Simulation summary

compound, symmetry, system, method, theoretical bandgap [eV]
rhombohedral BiFeO3, R3c, -, WC, 1.01
Sr3Cu2Zn2As4, P-3m1, -, LDA, 0.00
Ag6PSbTe6, R3m, -, MS2, 0.38
Pb2Po2S3Sb2, P-3m1, -, HSE06, 0.41
BeHg2Se5Zn2, R3m, -, HSE06, 0.87
CsSrBi, P4/nmm, at 3 GPa, SG4, 1.07
AgAs2K4Rb, R-3m, -, r2SCAN0, 2.11
B2CNp, R-3m, -, PBEsol, 0.00